Computed values

HSE06 predicts that RbLi2F3 (space group Immm) has a calculated smallest direct gap of 9.476 eV.
HSE06 gives La substituting for Ta (6-fold site) in TaN (space group P-62m) (1 in 18) a density of states within about 0.4 eV of the Fermi level of 0.106 states/eV per atom.
r2SCAN+D3(BJ)-ATM+SOC gives the (101) surface of Hf5PtZn4 (space group P4/mmm) (9.7 Å film) (remark: doubtful: it includes the strain energy of another functional's geometry) a surface energy of 2.2 J/m².
r2SCAN gives CaPtPdGa5 (space group Imm2) a formation energy of -0.6 eV per atom.